First-principles data

Formula & Symmetry & Case & Theory & Result & experimental value \\
\hline
MoGa2 & Cmcm & - & r2SCAN+rVV10 & density 8.71 g/cm³; energy above competing phases -30 meV/atom; cohesive energy 4.21 eV/atom; states at Fermi level 0.28 per eV per atom & - \\
As2S5 & No. 2 & - & r2SCAN & density 2.39 g/cm³; energy above competing phases 89 meV/atom; cohesive energy 2.96 eV/atom & - \\
Hf2AlSi2 & P4/mbm & - & r2SCAN & density 8.80 g/cm³; energy above competing phases 115 meV/atom; cohesive energy 5.70 eV/atom; states at Fermi level 0.62 per eV per atom & - \\
Cu3PS4 & No. 31 & - & r2SCAN & density 4.24 g/cm³; energy above competing phases -64 meV/atom; cohesive energy 3.73 eV/atom & - \\
O3Sb2 & No. 227 & - & r2SCAN+rVV10 & density 5.67 g/cm³; energy above competing phases -32 meV/atom; cohesive energy 4.27 eV/atom & density 5.583 g/cm³ (senarmontite, 299 K, X-ray cell volume); O3Sb2 (phase not stated): cohesive energy 4.14 eV per atom (heats of formation) \\
Mn2Co3Si (manganese cobalt silicide) & No. 65 & - & r2SCAN & density 7.81 g/cm³; energy above competing phases 58 meV/atom; cohesive energy 4.55 eV/atom; states at Fermi level 0.41 per eV per atom & - \\
Ba3Fe2Ga2Al2O12 & P21 & - & r2SCAN+U & density 4.59 g/cm³; energy above competing phases 32 meV/atom & - \\
MoSi2-type Ti2Zn & No. 139 & - & r2SCAN & density 5.55 g/cm³; energy above competing phases -5 meV/atom; cohesive energy 3.79 eV/atom; states at Fermi level 0.90 per eV per atom & - \\
BaC2O6Rb2 & No. 166 & - & r2SCAN & density 3.75 g/cm³; energy above competing phases 25 meV/atom; cohesive energy 5.37 eV/atom & - \\
Ni2Sb3 (nickel antimonide) & No. 167 & - & r2SCAN & density 8.13 g/cm³; energy above competing phases 39 meV/atom; cohesive energy 3.57 eV/atom; states at Fermi level 0.48 per eV per atom & - \\
AgCd2InSe4 & I-42m & - & r2SCAN+rVV10 & density 5.66 g/cm³; energy above competing phases 1 meV/atom; cohesive energy 3.02 eV/atom & - \\
KSrPS4 & Pnma & - & r2SCAN+rVV10 & density 2.63 g/cm³; energy above competing phases -17 meV/atom; cohesive energy 4.05 eV/atom & - \\
19H-CSi & - & - & r2SCAN & density 3.22 g/cm³; energy above competing phases -299 meV/atom; cohesive energy 6.44 eV/atom & CSi (4-layer polytype, P63mc): density 3.18 g/cm³ (ceramic, sintered, mixed 4H/6H, powder with 0.38 wt% O); CSi (phase not stated): cohesive energy 295 kcal/mol \\
LiScSb (lithium scandium antimonide) & No. 129 & - & r2SCAN & density 4.59 g/cm³; energy above competing phases 25 meV/atom; cohesive energy 3.58 eV/atom; states at Fermi level 0.46 per eV per atom & - \\
intermetallic Ca5Ga3 & No. 140 & - & r2SCAN & density 2.93 g/cm³; energy above competing phases 6 meV/atom; cohesive energy 2.81 eV/atom; states at Fermi level 0.54 per eV per atom & - \\
Na6Ti2O7 (sodium titanium oxide) & No. 13 & - & r2SCAN & density 2.73 g/cm³; energy above competing phases 24 meV/atom; cohesive energy 4.81 eV/atom & - \\
Bi2CuFeO6 & R3 & - & r2SCAN+U & density 8.69 g/cm³; energy above competing phases 63 meV/atom & - \\
BeGe2N4Zn & No. 121 & - & r2SCAN & density 5.64 g/cm³; energy above competing phases 35 meV/atom; cohesive energy 4.54 eV/atom & - \\
CaCo12B6 (calcium cobalt boride) & No. 166 & nonmagnetic calculation & r2SCAN & density 7.37 g/cm³; cohesive energy 5.17 eV/atom; states at Fermi level 1.213 per eV per atom & - \\
SrZrSi2O7 & P21/c & - & r2SCAN & density 3.91 g/cm³; energy above competing phases 9 meV/atom; cohesive energy 6.68 eV/atom & - \\
Rb2WS4 (rubidium tungsten sulfide) & No. 62 & - & r2SCAN+rVV10 & density 3.85 g/cm³; energy above competing phases -117 meV/atom; cohesive energy 4.36 eV/atom & - \\
O6SbTiY & No. 149 & - & r2SCAN & density 5.23 g/cm³; energy above competing phases 20 meV/atom; cohesive energy 6.00 eV/atom & - \\
intermetallic TmNiSn & No. 62 & - & r2SCAN+rVV10 & density 9.98 g/cm³; energy above competing phases -47 meV/atom; states at Fermi level 0.48 per eV per atom & - \\
Ba3SiO5 & I4/mcm & - & r2SCAN & density 5.75 g/cm³; energy above competing phases -5 meV/atom; cohesive energy 5.93 eV/atom & - \\